DFT results

compound  system  method  remark  log10 of the uptake rate ratio of Mo(110) to ZrO₂ at 250 °C
bare Mo(110) vs. monoclinic ZrO₂(1̄11) hydroxylated to 4.5 nm⁻² bridging OH  initial uptake of MoCl5 after the inhibitor bis(dimethylamino)dimethylsilane (100 Pa; a layer with a one-molecule gap in each cell wherever it stays), precursor at 10 Pa  transition-state theory on r2SCAN+rVV10 (no better than guessing on published processes)  this method missed its lab check on sticking probabilities; first steps on ideal surfaces, not a film's selectivity; this approach missed its lab check on selectivity; uptake on Mo(110) is rough  0.0